First-principles data

formula	space group	functional	remark	energy of mixing from MgO2 and MgSe2 in the Pa-3 structure [meV/atom]
rhombohedral Mg₄OSe₇	R3	MS2	doubtful: it includes the strain energy of another functional's geometry	50.45
cubic MgOSe	P2₁3	MS2	doubtful: it includes the strain energy of another functional's geometry	11.45